Computed values

Q: What does HSE06 on r²SCAN geometries give for an O atom (bonded to 3 Ga; 3.21 Å from the defect) (the higher in coupling of 2 such) at an O vacancy (charge 0; the missing O was bonded to 3 Ga; nearest metals Ga at 1.6 Å, Ga at 1.6 Å, Ga at 2.9 Å, Zn at 3.7 Å and Ga at 3.7 Å) in amorphous Ga-Zn oxide (Ga:Zn = 5:1) (remark: such values missed their lab check; a learned potential made the glass)?
A: The quadrupole coupling C_Q of ¹⁷O is 6.05 MHz.

Task: estimate the LAK on r²SCAN geometries result for an O atom (bonded to 1 In, 1 Ga and 1 Zn at 1.84 to 2.15 Å) in In-Ga-Zn oxide (amorphous, 1:2:1 metal atomic ratio) (sample 6, generated by quenching, no defect introduced) (remark: such values missed their lab check; a learned potential made the glass).
Answer: quadrupole coupling C_Q of ¹⁷O 4.31 MHz

Q: What does LAK on r²SCAN geometries give for an O atom (bonded to 3 In and 1 Zn; 3.07 Å from the defect) at an O vacancy (charge +2; the missing O was bonded to 2 In and 2 Zn; nearest metals Zn at 1.8 Å, In at 2.6 Å, Zn at 2.6 Å, In at 2.7 Å and In at 3.4 Å) in amorphous In-Ga-Zn oxide (In:Ga:Zn = 2:1:3) (remark: such values missed their lab check; a learned potential made the glass; includes a lasting rearrangement of the glass)?
A: The quadrupole coupling C_Q of ¹⁷O is -2.39 MHz.

Q: What does r²SCAN with semicore states give for an O atom (bonded to 3 In and 1 Zn at 1.94 to 2.28 Å) in amorphous indium zinc oxide with an atomic In:Zn ratio of 1:2 (sample 5, generated by quenching, no defect introduced) (remark: such values missed their lab check; a learned potential made the glass)?
A: The quadrupole coupling C_Q of ¹⁷O is -2.96 MHz.

Q: What does r²SCAN with semicore states give for an O atom (bonded to 3 In at 2.04 to 2.21 Å) in amorphous indium gallium oxide with an atomic In:Ga ratio of 3:1 (sample 5, generated by quenching, no defect introduced) (remark: such values missed their lab check; a learned potential made the glass; the sign means little, as η is near 1)?
A: The quadrupole coupling C_Q of ¹⁷O is -4.32 MHz.

Q: What does r2SCAN give for an O atom (bonded to 2 Ga and 1 Zn; 3.87 Å from the defect) at an O vacancy (charge +2; the missing O was bonded to 1 Ga and 2 Zn; nearest metals Zn at 1.8 Å, Ga at 1.9 Å, Zn at 2.2 Å, Ga at 3.1 Å and Zn at 3.4 Å) in amorphous Ga-Zn oxide (Ga:Zn = 1:2) (remark: such values missed their lab check; a learned potential made the glass; includes a lasting rearrangement of the glass)?
A: The quadrupole coupling C_Q of ¹⁷O is 4.42 MHz and the field-gradient asymmetry η is 0.79.

Q: What does LAK on r²SCAN geometries give for an O atom (bonded to 1 In and 2 Ga at 1.84 to 2.15 Å) in amorphous In-Ga-Zn oxide (In:Ga:Zn = 1:4:1) (defect-free, quenched sample 8) (remark: such values missed their lab check; a learned potential made the glass)?
A: The quadrupole coupling C_Q of ¹⁷O is 5.96 MHz.

Task: estimate the r²SCAN with semicore states result for an O atom (bonded to 1 In, 1 Ga and 2 Zn at 1.83 to 2.21 Å) in In-Ga-Zn oxide (amorphous, 3:2:1 metal atomic ratio) (sample 8, generated by quenching, no defect introduced) (remark: such values missed their lab check; a learned potential made the glass).
Answer: quadrupole coupling C_Q of ¹⁷O -4.09 MHz